Calculated properties

[r2SCAN shifted to the HSE06 gap + spin-orbit coupling] LiBaBiS3 [Pnma]: calculated onset above band gap = 0.37 eV, onset of direct absorption at 10 per μm = 1.94 eV, direct absorption at 589 nm = 12 per μm, efficiency of an ideal solar cell 0.5 μm thick by direct absorption = 21.3 %
[r2SCAN+rVV10] Ta3SeIBr6 [P3m1]: field gradient Vzz (I) = -8.91 ×10²¹ V/m², field gradient's asymmetry (I) = 0.00, quadrupole coupling size (I) = 148 MHz, highest NQR line (I) = 44.5 MHz
[r²SCAN] Ca2InRh3O8 [R3m]: distance to the next valence band = 0.41 eV
[r²SCAN] sinnerite (Cu6As4S9): electrons per atom (filled shells, Cu 3d) = 9.7, band centre from the valence band top (filled shells, Cu 3d) = -2.40 eV, electrons per atom (filled shells, As 4s) = 1.8, band centre from the valence band top (filled shells, As 4s) = -11.45 eV, electrons per atom (filled shells, As 4p) = 2.8, electrons per atom (filled shells, S 3p) = 4.6